We ran DFT-LDA on In₃Al₂P₂As₃ [R3m, No. 160] (remark: doubtful: it includes the strain energy of another functional's geometry) and found that its E_f is -0.30 eV per atom.
We ran rVV10 on TiTaPd₂Si₂ [Amm2, No. 38] and found that its E_f is -0.28 eV per atom.
We ran SCAN on Ga2AlPAs2 [P3m1] (remark: doubtful: it includes the strain energy of another functional's geometry) and found that its E_f is -0.49 eV per atom.
We ran r2SCAN meta-GGA on AgSb3 [P4/mmm] and found that its E_f is 0.31 eV per atom.
When AuIn₂SbTe₂ [I4̄m2, No. 119] is calculated with PET-OMAD-S (machine-learned potential), the E_f is -0.12 eV per atom.
When Zr2SbS [R3m] is calculated with MACE-MPA-0 (machine-learned potential), the E_f is -1.09 eV per atom.
When Co₄AlSi₃ [Im3̄m, No. 229] is calculated with PET-OMat-S (machine-learned potential), the E_f is -0.49 eV per atom.
When MgAg₂SnS₄ [I4̄, No. 82] is calculated with r²SCAN+D3(BJ), the E_f is -0.72 eV per atom.